DFT results

According to r2SCAN, trigonal Ti$_{5}$Mn$_{7}$H$_{3}$ (P3, No. 143) has a maximum atomic magnetic moment μ$_{max}$ of 2.95 μB, a J$_{s}$ of 0.58 T and a modulus of the electron spin polarization P(E$_{F}$) of 6 %.

According to r²SCAN+rVV10, triclinic KReI$_{6}$ (P-1, No. 2) (remark: the magnetic order is undecided) has a maximum atomic magnetic moment μ$_{max}$ of 1.84 μB, a J$_{s}$ of 0.08 T, a modulus of the electron spin polarization P(E$_{F}$) of 32 % and an energy by which FM order is favored over the best competing order of 3.2 meV per magnetic atom.

At the r2SCAN level, triclinic K$_{6}$CuSi$_{2}$O$_{8}$ (P-1, No. 2) shows a maximum atomic magnetic moment μ$_{max}$ of 0.61 μB, a J$_{s}$ of 0.00 T and an energy by which FM order is favored over the best competing order of -2 meV per magnetic atom.

According to r2SCAN, hexagonal FeVN$_{2}$ (P6$_{3}$/mmc, No. 194) has a maximum atomic magnetic moment μ$_{max}$ of 2.68 μB, a J$_{s}$ of 0.95 T, a modulus of the electron spin polarization P(E$_{F}$) of 15 % and an energy by which FM order is favored over the best competing order of 12 meV per magnetic atom.

According to r2SCAN, tetragonal Li$_{2}$CoZrO$_{4}$ (I-4m2, No. 119) has a maximum atomic magnetic moment μ$_{max}$ of 2.49 μB, a J$_{s}$ of 0.00 T and an energy by which FM order is favored over the best competing order of -122 meV per magnetic atom.

According to r2SCAN, orthorhombic Na$_{2}$NiMnO$_{4}$ (Imma, No. 74) has a maximum atomic magnetic moment μ$_{max}$ of 2.54 μB, a J$_{s}$ of 0.15 T and an energy by which FM order is favored over the best competing order of -54.3 meV per magnetic atom.

At the PBE level, cubic LiMnNiSi (F-43m, No. 216) shows a maximum atomic magnetic moment μ$_{max}$ of 3.41 μB, a J$_{s}$ of 0.99 T, a modulus of the electron spin polarization P(E$_{F}$) of 100 % and an energy by which FM order is favored over the best competing order of 214 meV per magnetic atom.

At the r2SCAN level, Fe2NiIrPt (Cm) shows a maximum atomic magnetic moment μ$_{max}$ of 3.22 μB, a J$_{s}$ of 1.50 T, a modulus of the electron spin polarization P(E$_{F}$) of 48 % and an energy by which FM order is favored over the best competing order of 61.6 meV per magnetic atom.